Ba2SrMoO6 (Fm-3m)
functional: DFT-HSE06
theoretical Eg^dir: 3.516 eV

CuSnBi2 (I-42d)
functional: SOGGA11
DOS near EF (about ±0.2 eV): 0.493 states/eV per atom

DyIrInGa4 (P4/mmm)
functional: SevenNet-l3i5 (machine-learned potential)
bulk modulus B0: 96 GPa

Sc6Mn3AlGa2C3 (C2/m), -2.4% uniaxial strain along [100], other dimensions held
functional: DFT-r2SCAN
DOS near EF (about ±0.4 eV): 0.348 states/eV per atom
E_strain: 7.964 meV per atom
uniaxial stress (+ tensile, − compressive): -7.101 GPa